DFT results

RPBE//rev-vdW-DF2 gives the NO overlayer on tetragonal MoSi2(110) (mixed Mo/Si termination) (in-plane cell area 1.25 nm²) (remark: not checked against measurements; the surface itself rearranges) an average binding energy per adsorbate at 12.0 per nm², with negative meaning bound of -0.99 eV.
r²SCAN+rVV10//rev-vdW-DF2 predicts that an adlayer of dmbd on Ru(10-11) (1.59 nm² cell, dmbd: 2,3-dimethylbutadiene) (remark: not checked against measurements) has an average binding energy per adsorbate at 0.6 per nm², with negative meaning bound of -3.14 eV, an average binding energy per adsorbate at 1.3 per nm², with negative meaning bound of -3.09 eV, an average binding energy per adsorbate at 1.9 per nm², with negative meaning bound of -2.97 eV, an average binding energy per adsorbate at 2.5 per nm², with negative meaning bound of -2.88 eV, an average binding energy per adsorbate at 3.2 per nm², with negative meaning bound of -2.30 eV and an average binding energy per adsorbate at 3.8 per nm², with negative meaning bound of -1.89 eV.